Ag atom inserted into amorphous GeSe2, charge +1, mean over cells by DFT-r2SCAN (remark: a learned potential made the glass) → Bader charge on the silver (Ag) atom at the migration transition state 0.41 e, saddle-point net spin moment for migration 0.0 μ_B, d_min(Ag–X), X = any atom, migration saddle point 2.63 Å, strain energy of the glass at the transition state of migration 0.20 eV